With HSEsol, we obtain for monoclinic Cs12Pb11GaBr24Cl12 (#8) an enthalpy of formation of -1.45 eV/atom.